First-principles data

| formula | space group | case | method | lattice constant a [Å] | lattice constant c [Å] | mean distance from the doped site to its 6 nearest neighbours [Å] | change in volume per atom [%] |
|---|---|---|---|---|---|---|---|
| Pt4SnSe10 | #164 | Ga_{Sn} defect, 1 out of 4 | r2SCAN+D3(BJ) | 3.748 | 26.47 | 2.605 | -2.582 |